[scalar-relativistic r2SCAN] an isolated pair of neutral Si and Rh atoms, lowest electronic state found, spin-unrestricted: net number of unpaired spins (0.2 Å apart) = 1, net number of unpaired spins (0.25 Å apart) = 1, net number of unpaired spins (0.3 Å apart) = 1, net number of unpaired spins (0.35 Å apart) = 3, net number of unpaired spins (0.4 Å apart) = 3, net number of unpaired spins (0.45 Å apart) = 3
[scalar-relativistic r2SCAN] Al–W pair (neutral atoms, isolated), lowest electronic state found, unrestricted calculation: net number of unpaired spins (1.3 Å apart) = 3, net number of unpaired spins (1.4 Å apart) = 3, net number of unpaired spins (1.5 Å apart) = 3, net number of unpaired spins (1.6 Å apart) = 3, net number of unpaired spins (1.8 Å apart) = 3, net number of unpaired spins (2 Å apart) = 5
[scalar-relativistic r2SCAN] an isolated pair of neutral Be and Te atoms, lowest electronic state found, spin-unrestricted: net number of unpaired spins (0.4 Å apart) = 0.00, net number of unpaired spins (0.45 Å apart) = 0.00, net number of unpaired spins (0.5 Å apart) = 0.00, net number of unpaired spins (0.6 Å apart) = 0.00, net number of unpaired spins (0.7 Å apart) = 0.00, net number of unpaired spins (0.8 Å apart) = 0.00
[scalar-relativistic PBE0] Ba–Os pair (neutral atoms, isolated), lowest electronic state found, unrestricted calculation (remark: unlike r2SCAN's): net number of unpaired spins (0.8 Å apart) = 2
[scalar-relativistic MP2] Cl–Ge pair (neutral atoms, isolated), lowest electronic state found, unrestricted calculation (remark: unlike r2SCAN's): net number of unpaired spins (0.5 Å apart) = 1
[scalar-relativistic r2SCAN] N–Pd pair (neutral atoms, isolated), lowest electronic state found, unrestricted calculation (remark: spin-contaminated, so the true ground state's may differ): net number of unpaired spins (0.15 Å apart) = 1
[scalar-relativistic LDA] Mn–Os pair (neutral atoms, isolated), lowest electronic state found, unrestricted calculation (remark: unlike r2SCAN's): net number of unpaired spins (0.5 Å apart) = 1
[scalar-relativistic Hartree-Fock] Ag–Tl pair (neutral atoms, isolated), lowest electronic state found, unrestricted calculation (remark: unlike r2SCAN's): net number of unpaired spins (1.8 Å apart) = 2, net number of unpaired spins (2 Å apart) = 2
[scalar-relativistic r2SCAN] Li–Sr pair (neutral atoms, isolated), lowest electronic state found, unrestricted calculation (remark: spin-contaminated, so the true ground state's may differ): net number of unpaired spins (1.8 Å apart) = 1, net number of unpaired spins (2 Å apart) = 1, net number of unpaired spins (2.2 Å apart) = 1, net number of unpaired spins (2.4 Å apart) = 1, net number of unpaired spins (2.6 Å apart) = 1
[scalar-relativistic r2SCAN] As–Sn pair (neutral atoms, isolated), lowest electronic state found, unrestricted calculation: net number of unpaired spins (0.3 Å apart) = 1, net number of unpaired spins (0.35 Å apart) = 1, net number of unpaired spins (0.45 Å apart) = 3, net number of unpaired spins (0.5 Å apart) = 3, net number of unpaired spins (0.6 Å apart) = 3, net number of unpaired spins (0.7 Å apart) = 1
[scalar-relativistic LDA] Ni–Zn pair (neutral atoms, isolated), lowest electronic state found, unrestricted calculation (remark: unlike r2SCAN's): net number of unpaired spins (1.8 Å apart) = 0.00, net number of unpaired spins (2 Å apart) = 0.00
[scalar-relativistic r2SCAN] Rh–Pd pair (neutral atoms, isolated), lowest electronic state found, unrestricted calculation: net number of unpaired spins (1.2 Å apart) = 3, net number of unpaired spins (1.3 Å apart) = 3, net number of unpaired spins (1.4 Å apart) = 3, net number of unpaired spins (1.5 Å apart) = 3, net number of unpaired spins (1.6 Å apart) = 3, net number of unpaired spins (1.8 Å apart) = 3
[scalar-relativistic r2SCAN] Cu–In pair (neutral atoms, isolated), lowest electronic state found, unrestricted calculation: net number of unpaired spins (0.7 Å apart) = 2, net number of unpaired spins (0.8 Å apart) = 2, net number of unpaired spins (0.9 Å apart) = 2, net number of unpaired spins (1 Å apart) = 2, net number of unpaired spins (1.1 Å apart) = 2, net number of unpaired spins (1.2 Å apart) = 2
[scalar-relativistic Hartree-Fock] Cs–La pair (neutral atoms, isolated), lowest electronic state found, unrestricted calculation (remark: unlike r2SCAN's): net number of unpaired spins (1.6 Å apart) = 4, net number of unpaired spins (1.8 Å apart) = 2, net number of unpaired spins (2.6 Å apart) = 4, net number of unpaired spins (3 Å apart) = 2
[scalar-relativistic r2SCAN] Cr–Au pair (neutral atoms, isolated), lowest electronic state found, unrestricted calculation: net number of unpaired spins (0.7 Å apart) = 3, net number of unpaired spins (0.8 Å apart) = 3, net number of unpaired spins (0.9 Å apart) = 3, net number of unpaired spins (1 Å apart) = 3, net number of unpaired spins (1.1 Å apart) = 3, net number of unpaired spins (1.2 Å apart) = 3
[scalar-relativistic r2SCAN] O–Os pair (neutral atoms, isolated), lowest electronic state found, unrestricted calculation: net number of unpaired spins (0.2 Å apart) = 2, net number of unpaired spins (0.25 Å apart) = 2, net number of unpaired spins (0.3 Å apart) = 2, net number of unpaired spins (0.35 Å apart) = 2, net number of unpaired spins (0.4 Å apart) = 2, net number of unpaired spins (0.45 Å apart) = 2